wurtzite AlN in P63mc, Y on Al's site next to interstitial N, charge 0, spin 1/2, about Cs symmetry, nucleus: Al with 5 N at 1.88 to 1.91 Å, 1.9 Å from the atom with the most spin; HSE06 (remark: the isotropic part lacks core polarization); principal ²⁷Al hyperfine value (smallest in size): -9.83 MHz; principal ²⁷Al hyperfine value (middle in size): -12.8 MHz; principal ²⁷Al hyperfine value (largest in size): -12.8 MHz
alpha-Al2O3 in R-3c, C on O's site next to F on O's site, charge 0, spin 1/2, about C1 symmetry, nucleus: Al with 4 O at 1.82 to 2.08 Å and 1 C at 1.97 Å, 1.97 Å from the atom with the most spin; HSE06 (remark: the isotropic part lacks core polarization); principal ²⁷Al hyperfine value (smallest in size): 61.0 MHz; principal ²⁷Al hyperfine value (middle in size): 62.3 MHz; principal ²⁷Al hyperfine value (largest in size): 88.4 MHz